DFT results

NiAuAgIn (I-4m2) (at 6 GPa) was studied in DFT (LDA), where its cell volume per atom equals 15.0 A^3/atom. Cu3Co4Ag (Cm) was studied in DFT-PBEsol, where its cell volume per atom equals 11.6 A^3/atom. Ni2CoCuSn4 (P-3m1) was studied in LAK, where its calculated band gap equals 0.00 eV. LiH3O2 (C2/m) was studied in r2SCAN+D4, where its harmonic mean of the directional hole effective masses equals 3.341 m₀. Ti4ZnRh (P4/nmm) (at 4 GPa) was studied in DFT-PBEsol, where its cell volume per atom equals 14.9 A^3/atom. Ti2Ag2CoCuAl2 (P-4m2) was studied in DFT-r2SCAN, where its magnetic moment equals 0.14 Bohr magnetons per atom. Sc4Sb3Se (Cmmm) was studied in WC, where its average DOS within approximately ±0.2 eV of the Fermi level equals 0.330 states/eV per atom. Within DFT (LDA), ordered In0.25Ga0.5Al0.25As (Pm) (remark: doubtful: the gap is so narrow that the bands may be crossed or inverted) is found to have a calculated band gap of 0.05 eV. Within PET-OMAD-S (machine-learned potential), Pb7Bi2 (P-31m) (ε_biax = -0.8% in the (0001) plane) is found to have a ΔE vs. the undeformed cell of 0.736 meV atom⁻¹ and a mean in-plane stress (negative in compression) of -0.499 GPa. RbIrSbO6 (P312) (+5.4% [11-20]/[0001] shear strain) was studied in SevenNet-0 (machine-learned potential), where its ΔE vs. the undeformed cell equals 1.852 meV atom⁻¹ and its shearing stress (τ) equals 0.602 GPa. Ag2CuSn2 (C2/m) was studied in SOGGA, where its average DOS within approximately ±0.2 eV of the Fermi level equals 0.335 states/eV per atom. SrMnO3 (R-3c) (alternating spin-up and spin-down (0001) planes) was studied in DFT-PBEsol, where its magnetic moment equals 0.00 Bohr magnetons per atom. Within DFT-r2SCAN, Cd3Be2Se4Te (Imm2) is found to have a harmonic mean of the directional hole effective masses of 0.557 m₀, a shear modulus (VRH average) of 22.87 GPa, an aggregate Young's modulus Y (VRH) of 59.90 GPa, a ν (Hill average) of 0.309 and a longitudinal acoustic velocity (polycrystalline average) of 3.913 km/s. Within DFT-HSE06, As2SnTeSe4 (P1) is found to have a calculated direct gap E_g,dir of 1.690 eV. Within DFT-PBEsol, ordered In0.6Al0.4P0.6Sb0.4 (Imm2) is found to have a formation enthalpy of -0.18 eV/atom. Within rev-vdW-DF2, LaOBr (P4/nmm) (on the lattice of YOBr) is found to have a harmonic mean of the directional hole effective masses of 0.749 m₀. Cr4Sn (I4/m) was studied in PET-OMat-S (machine-learned potential), where its lowest zone-centre optic mode frequency (negative when imaginary) equals 155.4 1/cm. Zr3HfCN3 (P4/mmm) was studied in DFT-HSE06, where its formation enthalpy equals -1.68 eV/atom. NaLaZr2O6 (R3) (uniaxially strained by -1.5% along [1-100]) was studied in PET-MAD-S 1.6 (machine-learned potential), where its ΔE vs. the undeformed cell equals 1.796 meV atom⁻¹ and its stress along the uniaxial loading direction (positive for tension) equals -2.886 GPa. LaCo (Cmcm) was studied in DFT-HSE06, where its calculated band gap equals 0.00 eV. Ba2Cu2Cd2S5 (C2/m) was studied in DFT-r2SCAN, where its formation enthalpy equals -1.27 eV/atom. ordered Hg0.5Cd0.5S0.5Te0.5 (R3m) (same cell size and shape as HgZnSTe) was studied in vdW-DF2, where its average DOS within approximately ±0.2 eV of the Fermi level equals 0.080 states/eV per atom. Within rMGGAC, Fe6AlGe2 (P-62m) is found to have a magnetic moment of 1.62 Bohr magnetons per atom. In2Ga2ZnCuO8 (Pm) (uniaxially strained by +2% along [010]) was studied in DFT-r2SCAN, where its longest O bond length in the first coordination shell equals 2.226 Å and its mean ε_trans equals -0.802 %. Within DFT-PBEsol, Np2Ni2In (P4/mbm) (uniaxially strained by +3.6% along [110], zero transverse strain) (remark: not the ground state) is found to have a calculated band gap of 0.00 eV. Within DFT-HSE06, Y4BiS3 (I4/mmm) is found to have a bulk modulus B_0 of 83 GPa. MgMn2GeO6 (R3) was studied in DFT-r2SCAN (remark: not the ground state), where its effective mass of electrons equals 1.47 m₀. Ca2WSeO8 (P2/c) was studied in DFT-HSE06, where its calculated direct gap E_g,dir equals 5.847 eV. Within DFT-PBEsol, Ca3WO6 (P21/c) (at 3 GPa) is found to have a calculated direct gap E_g,dir of 3.391 eV. Ge3STe2 (Cm) was studied in optB88-vdW, where its lowest zone-centre optic mode frequency (negative when imaginary) equals 51.11 1/cm. In4B3P7 (Imm2) was studied in DFT-HSE06, where its calculated band gap equals 1.11 eV. Within vdW-DF-C09, MnAu5Ag2 (I4/mmm) is found to have an average DOS within approximately ±0.2 eV of the Fermi level of 0.313 states/eV per atom, a spin polarization P close to the Fermi level of -12.25 % and a largest on-site spin moment of 3.998 Bohr magnetons.